Formula, Space group, Case, expt., Theory, Result
Ni2Pd2Pt3, I4mm, at the lattice parameters of Co2Pt3Ni2, -, PBEsol, magnetic moment per atom 0.20 μ_B/atom
Mn, P63/mmc, at 15 GPa, "Mn (phase not stated) at ambient pressure: band gap 0 eV (a metal, no gap)", optB88-vdW, theoretical band gap 0.00 eV
Ga2NiSr, Cmcm, -, -, PBEsol, formation energy from the elements -0.45 eV per atom
Co7Pd, P-6m2, (10-10) plane strained biaxially by +1%, -, r2SCAN, DOS near EF (about ±0.2 eV) 0.783 states/eV per atom; spin polarisation in the vicinity of the Fermi level -68.36 %; largest single-site spin moment (m_max) 1.904 μB
As2Br2SeTe, Pm, "62% unlike-species pairs, Pm ordering", -, rVV10, energy per atom referenced to the Pm-ordered phase with 46% unlike pairs 118.1 meV/atom
Ge4NbNi4W3, Pm, (001) plane strained biaxially by -0.75%, -, PBEsol, volume 13.3 Å³/atom
MgLa2FeO6, C2/m, at 6 GPa, -, SCAN, magnetic moment per atom 0.20 μ_B/atom
C7Ta4Zr3, R3m, "(0001)-plane biaxial strain: -4.5%, cell clamped out of plane", -, r2SCAN, ⟨dNN⟩ 2.198 angstrom; shortest bond length from C to its first coordination sphere 2.172 angstrom; longest C–neighbour distance in the first coordination sphere 2.274 angstrom